{"formula": "Mg3SiO4F2", "sg": "Pnma", "case": "T = 300 K", "xc": "r2SCAN", "lattice thermal conductivity [W/m-K]": 9.3, "lattice thermal conductivity κ_pure of isotopically pure material [W/m-K]": 9.4, "lattice thermal conductivity κ_L for 100 nm grains [W/m-K]": 6.4, "lattice thermal diffusivity [mm²/s]": 3.3, "heat capacity at constant volume (C_v) [MJ/(m³ K)]": 2.81, "heat-capacity-weighted phonon–phonon linewidth in per cent of frequency": 1.3}